Q: What does r²SCAN+rVV10//rev-vdW-DF2 give for the reaction Co(Me-amd)* → Co(CH3NC(CH3)NCH2)* + H* on Co/Si-terminated CoSi(100) (Me-amd: N,N'-dimethylacetamidinate) (remark: the same calculation in rev-vdW-DF2 missed its lab check; the energy of spin polarization is rev-vdW-DF2's; the barrier may be too low, as DFT didn't follow the whole path; the slab's lower magnetic state isn't used; the top lies below the separated reactants or products)?
A: The reaction barrier measured from the adsorbed reactant is 0.09 eV.

Q: What does optB88-vdW//rev-vdW-DF2 give for the reaction Al(CH3CH(CH2)CH3)2I* → Al(CH3CH(CH2)CH3)2* + I* on Al/Sc-terminated Al3Sc(111) (remark: the same calculation in rev-vdW-DF2 missed its lab check; an adsorbate has partly split)?
A: The reaction barrier measured from the adsorbed reactant is 0.01 eV.

Q: What does rev-vdW-DF2 give for the reaction cyclo[C(CC)CCHCCHCH]* → cyclo[C(CC)CCCCHCH]* + H* on Ru(10-11) (remark: this method missed its lab check)?
A: The reaction barrier measured from the adsorbed reactant is 1.00 eV.

Task: estimate the rev-vdW-DF2 result for the reaction Al(CH3CH(CH2)CH3)2(acac)* → Al(CH3CH(CH2)CH3)2* + acac* on Al/Rh-terminated RhAl(110) (acac: acetylacetonate) (remark: this method missed its lab check; the barrier may be too low, as DFT didn't follow the whole path; DFT didn't follow the whole path).
Answer: reaction barrier measured from the adsorbed reactant 1.09 eV and E_TS relative to the gas-phase reactant -0.70 eV

Task: estimate the r²SCAN+rVV10//rev-vdW-DF2 result for CH3NH* → CH2NH* + H* on Ir(111) (remark: the same calculation in rev-vdW-DF2 missed its lab check).
Answer: reaction barrier measured from the adsorbed reactant 0.50 eV

Task: estimate the rev-vdW-DF2 result for the reaction Mo(NH)(CO)2* → MoN(CO)2* + H* on Mo/N-terminated β-Mo2N(001) (remark: this method missed its lab check).
Answer: reaction barrier measured from the adsorbed reactant 0.94 eV

Task: estimate the optB88-vdW//rev-vdW-DF2 result for the reaction SiH2Cl2* → SiHCl2* + H* on Si-terminated tetragonal WSi2(112) (remark: the same calculation in rev-vdW-DF2 missed its lab check).
Answer: reaction barrier measured from the adsorbed reactant 0.33 eV and E_TS relative to the gas-phase reactant -0.13 eV

Q: What does RPBE//rev-vdW-DF2 give for the reaction Rh(acac)(CO)2* → Rh(CH3C(O)CHC(CH2)O)(CO)2* + H* on Rh(111) precovered with 10.2 O per nm² (1.57 nm² cell, acac: acetylacetonate) (remark: the reactant is unbound in this method, so this means little)?
A: The reaction barrier measured from the adsorbed reactant is 1.68 eV.

Q: What does RPBE//rev-vdW-DF2 give for CH3CH2CH3* → CH3CH2CH2* + H* on Mo(111) (remark: the reactant is unbound in this method, so this means little)?
A: The reaction barrier measured from the adsorbed reactant is 0.80 eV.

Q: What does rev-vdW-DF2 give for the reaction Ti(N(CH3)2)2(NH2)* → Ti(N(CH3)2)2(NH)* + H* on N/Ti-terminated TiN(100) (remark: this method missed its lab check)?
A: The reaction barrier measured from the adsorbed reactant is 0.90 eV.

Task: estimate the r²SCAN+rVV10//rev-vdW-DF2 result for the reaction Ti(N(CH3)2)2Cl2* → Ti(N(CH3)2)2Cl* + Cl* on Al-terminated Al3Ti(110) (remark: the same calculation in rev-vdW-DF2 missed its lab check; may include the slab's own magnetism).
Answer: reaction barrier measured from the adsorbed reactant 0.50 eV and E_TS relative to the gas-phase reactant -1.81 eV

Q: What does RPBE//rev-vdW-DF2 give for the splitting of surface-bound AlH2(N(CH3)3) into surface-bound AlH2 and N(CH3)3 fragments on the (0001) face of cobalt (remark: only an estimate, as no saddle converged; a reactant or product has no intact minimum; further bonds break past the saddle)?
A: The reaction barrier measured from the adsorbed reactant is 1.74 eV.